According to GGA-PBE, neutral antisite Zn on the Al sublattice in Al3 Ga1 O8 Zn2 (R3̄m) (28-atom host supercell) has an average nearest-neighbor outward relaxation at the defect site of 0.105 angstrom and a largest host-atom relaxation distance of 0.115 angstrom.